First-principles data

- the gas-phase dissociation Ta(NtBu)H⁺ → Ta(NtBu)⁺ + H: ωB97M-V//ωB97X-D3(BJ) (remark: not checked against measurements; a ground state's spin is unsure; spin-contaminated) reaction energy for dissociation at 0 K 2.80 eV
- bond cleavage in isolated W(CO)4⁻ giving W(CO)3⁻ + CO: ωB97M-V//ωB97X-D3(BJ) (remark: not checked against measurements) reaction energy for dissociation at 0 K 1.99 eV